Simulation summary

baddeleyite (ZrO2), complex formed by C on the O site and La on the Zr site, charge 0, spin 1/2, on the O site with 4 Zr at a mean 2.21 Å, about C1 symmetry, nucleus: O with 3 Zr at 2.03 to 2.16 Å, 4.55 Å from the atom with the most spin by r2SCAN on HSE06 geometries (remark: in a test radical the isotropic part was over 25% off the all-electron value) -> ¹⁷O isotropic hyperfine coupling constant -12.4 MHz, anisotropic part b of the ¹⁷O hyperfine interaction (A∥ = a_iso + 2b) -2.58 MHz
monoclinic HfO2 (space group P21/c), Y on Hf's site next to interstitial Li, charge +1, spin 1/2, about C1 symmetry, nucleus: O with 2 Hf at 2.10 to 2.23 Å and 1 Y at 2.28 Å, with the most spin by PBEsol on HSE06 geometries (remark: a lower, rearranged state exists) -> ¹⁷O isotropic hyperfine coupling constant -17.1 MHz, anisotropic part b of the ¹⁷O hyperfine interaction (A∥ = a_iso + 2b) -66.6 MHz, nuclear quadrupole coupling constant of ¹⁷O -7.32 MHz, spin density integrated over the atom's Voronoi cell 0.455 electrons